Pt2Ni2GeSi [P4mm], neutral Si vacancy, 24-atom cell, from the pure elements / optB88-vdW (remark: doubtful: it includes the strain energy of another functional's geometry) / formation energy E_f: 2.33 eV